DFT results

| Crystal | Space group | Case | Method | Remark | Surface energy [J/m2] |
|---|---|---|---|---|---|
| tetragonal TlS | I4/mcm | (100) surface, 11.5 Å film | r2SCAN+rVV10 | doubtful: it includes the strain energy of another functional's geometry | 0.34 |
| LiCaAs | P4/nmm | (001) facet, 13.7 Å film | r2SCAN | - | 0.62 |
| Bf-TiB | - | (100) facet, 4.9 Å film | HSEsol | doubtful: it includes the strain energy of another functional's geometry | 3.79 |
| Ba2HfO4 | I4/mmm | (001) facet, 20.0 Å film | rVV10 | doubtful: it includes the strain energy of another functional's geometry | 0.73 |
| Sn2Te5 | C2/m | (100) facet, 11.7 Å film | SevenNet-l3i5 (machine-learned potential) | - | 0.13 |
| K4CdBi2 | R-3m | (11-20) facet, 15.2 Å film | PBEsol | - | 0.24 |
| CeSi | Pnma | (010) facet, 5.8 Å film | MACE-MPA-0 (machine-learned potential) | - | 1.00 |
| Ca3Zn | Pnma | (100) facet, 11.8 Å film | PBEsol | - | 0.64 |